Computed values

## a-InGaZnO4 obtained at a quenching rate of 3 K ps⁻¹, O atom (bonded to 3 In at 2.06 to 2.09 Å), defect-free, quenched sample 2
HSE06 on r²SCAN geometries results
remark: such values missed their lab check; a learned potential made the glass
quadrupole coupling C_Q of ¹⁷O: 4.78 MHz